DFT results

Compound  Symmetry  System  Theory  Remark  Result
monoclinic HfO2  P21/c  S on O's site next to Ti on Hf's site, in its lowest form at each charge  DFT-r2SCAN  the supercell may bias an open shell's anisotropy; not checked against measurements  dΔE_f/dε for (001) in-plane biaxial strain (positive in tension), q = -2, ε_F = 0 at the VBM -311 meV/%; rate of change of formation energy with axial tensile strain, stress applied along [100] only, charge -2, electron chemical potential at the valence band maximum -100 meV/%
MgO  -  vacancy–aluminum complex (V_Mg–Al_Mg), charge-state-specific ground-state geometry  DFT-HSE06  the supercell may bias an open shell's anisotropy; not checked against measurements  lower bound over defect orientations of the formation energy change per unit tensile biaxial strain in the (001) plane, charge +1, Fermi level at VBM 2 meV/%; largest (most positive) strain derivative of the formation energy among defect orientations, (001) biaxial tension, charge state +1, Fermi level at the valence band maximum 41 meV/%; strain derivative of the defect formation energy for uniaxial stress along [110] (tensile strain positive), charge state +1, E_F at the VBM, minimum over defect orientations -11 meV/%; formation energy change per unit tensile strain under [110] uniaxial stress, highest value over orientations, q = +1, E_F at the valence band maximum 20 meV/%
ordered Hf0.5Zr0.5O2  Pc, monoclinic  vacancy–tantalum complex (V_O–Ta_Hf), atomically ordered alloy, global-minimum geometry for each charge state q  DFT-HSE06  the supercell may bias an open shell's anisotropy; not checked against measurements  strain derivative of the formation energy in charge state 0 under tensile biaxial strain in the (001) plane 50 meV/%; dE_f/dε (uniaxial stress ∥ [100], tensile ε > 0, q = 0) 20 meV/%
N2OSi2  Cmc2_1, orthorhombic  nitrogen–fluorine complex (N_O–F_O), charge-state-specific ground-state geometry  DD-r2SCAN  the supercell may bias an open shell's anisotropy; not checked against measurements  dΔE_f/dε for (001) in-plane biaxial strain (positive in tension), q = +1, ε_F = 0 at the VBM -29 meV/%; rate of change of formation energy with axial tensile strain, stress applied along [100] only, charge +1, electron chemical potential at the valence band maximum 24 meV/%